First-principles data

We ran r2SCAN+rVV10 with HSE06 band edges on Fddd TiSi2(010) on Pm-3m BaSnO3(100) (remark: this method failed a lab check: a barrier's change between two metals on one substrate) and found that its n-type Schottky barrier height is -0.443 eV and its p-type Schottky barrier height is 3.03 eV.
We ran r2SCAN+rVV10 with HSE06 band edges on cubic V(111)/trigonal MgI2(0001) (remark: this method failed a lab check: a barrier's change between two metals on one substrate) and found that its n-type Schottky barrier height is 0.471 eV and its p-type Schottky barrier height is 3.67 eV.
When hexagonal Hf(10-11)/tetragonal SnO2(101) is calculated with r2SCAN+rVV10 with HSE06 band edges (remark: this method failed a lab check: a barrier's change between two metals on one substrate), the n-type Schottky barrier height is -0.497 eV and the p-type Schottky barrier height is 3.35 eV.
We ran r2SCAN+rVV10 with HSE06 band edges on P4/mbm V3B2(100) on P-31m BaSb2O6(11-20) (remark: this method failed a lab check: a barrier's change between two metals on one substrate) and found that its n-type Schottky barrier height is 0.233 eV and its p-type Schottky barrier height is 4.63 eV.
When tetragonal In(101)/hexagonal MoS2(0001) is calculated with r2SCAN+rVV10 (remark: this method failed a lab check: work of separation), the interfacial work of separation is 0.521 J m-2.
When the interface of InxGa1−xAs (x = 0.4375) with In0.375Al0.5Ga0.125As0.25P0.75 on a (001) GaAs substrate is calculated with HSE06+SOC, the Ec(In0.375Al0.5Ga0.125As0.25P0.75) - Ec(In0.4375Ga0.5625As) is 0.572 eV, the Ev(In0.4375Ga0.5625As) - Ev(In0.375Al0.5Ga0.125As0.25P0.75) is 0.733 eV, the calculated energy gap of In0.4375Ga0.5625As is 0.784 eV and the calculated energy gap of In0.375Al0.5Ga0.125As0.25P0.75 is 2.09 eV.
When the interface of Ge with MgS on a (110) Ge substrate is calculated with HSE06+SOC, the Ev(Ge) - Ev(MgS) is 3.32 eV, the calculated energy gap of Ge is 0.716 eV and the calculated energy gap of MgS is 4.53 eV.
When cubic KCl(110)/cubic Gd2O3(110) is calculated with r2SCAN+rVV10, the interfacial work of separation is 0.548 J m-2, the minimum atom–atom distance between film and substrate is 2.48 Å and the interfacial dipole is -0.0448 eV.
When cubic Ti3AlN(110)/cubic Gd2Sn2O7(110) is calculated with r2SCAN+rVV10 with HSE06 band edges (remark: this method failed a lab check: a barrier's change between two metals on one substrate; 4f levels left out), the n-type Schottky barrier height is 1.72 eV and the p-type Schottky barrier height is 2.83 eV.
We ran r2SCAN with HSE06 band edges on Al on In2AsP(110) (remark: this method failed a lab check: a barrier's change between two contacts on one III–V crystal; this method failed a lab check: a barrier's change between two nitrides or other such compounds on Si or Ge) and found that its n-type Schottky barrier height is -0.108 eV and its p-type Schottky barrier height is 0.859 eV.
When hexagonal NbN(10-11)/cubic Li2Te(111) is calculated with r2SCAN+rVV10 with HSE06 band edges (remark: this method failed a lab check: a barrier's change between two metals on one substrate), the n-type Schottky barrier height is 0.357 eV and the p-type Schottky barrier height is 2.56 eV.
When P63/mmc Ti(0001) on P63mc MgTe(10-10), fit 2 is calculated with r2SCAN+rVV10, the minimum atom–atom distance between film and substrate is 2.85 Å and the interfacial dipole is 0.745 eV.